Simulation summary

With PBEsol on HSE06 geometries, we obtain for the Sn_Ga-Li_Ga associate in beta-gallium(III) oxide (space group C2/m) (charge +1, spin 1, on the Ga site with 4 O at a mean 1.84 Å and the Ga site with 6 O at a mean 2.00 Å, about Cs symmetry, nucleus: Ga with 4 O at 1.81 to 1.89 Å, 1.89 Å from the atom with the most spin, mean of 2 alike) (remark: the sign means little, as η is near 1) a CQ(⁶⁹Ga) of 17.4 MHz.

Calculations on a vacancy of O in InGaZnO4 (space group P2/m) (Ga and Zn ordered in rows, charge +1, spin 1/2, on the O site with 3 In and 1 Zn at a mean 2.12 Å, about Cs symmetry, nucleus: Ga with 5 O at 1.86 to 2.13 Å, 3.59 Å from the atom with the most spin, mean of 2 alike) with PBEsol on HSE06 geometries (remark: this charge is never the stable one) yield a CQ(⁶⁹Ga) of 13.3 MHz and a spin density integrated over the atom's Voronoi cell of 0.006 electrons.